Simulation summary

crystal	case	functional	remark	shortest Pt–Pt bond [angstrom]	largest bonded Pt–Pt distance [angstrom]	distance from surface Pt to the bonded N atom of the adsorbate [angstrom]	distance from surface Pt to the bonded Hf atom of the adsorbate [angstrom]
pristine Pt(111)	surface Pt atom (bonded to 9 Pt, and to N and Hf of the adsorbate; 0.3 Å above the adsorbate-free surface's top heavy atom) beside the adsorbed product of the step Hf(NMe2)4 → Hf(NMe2)3* + NMe2*, 0.94 nm⁻² coverage	r²SCAN+rVV10	the program warned about the relaxation's electronic state; the product may have lower forms	2.76	3.04	2.12	3.43